## gaseous Y(NMe2)2(OH)⁻, doublet, anion of: bis(dimethylamido)(hydroxo)yttrium
ωB97X-D3(BJ) results
Y(center)–N(ligand) distance: 2.198 Å
distance between the yttrium and oxygen atoms: 2.065 Å
N–Y–N interatomic angle: 106 °
minimum N-Y-O angle: 109 °
largest ∠N–Y–O: 112 °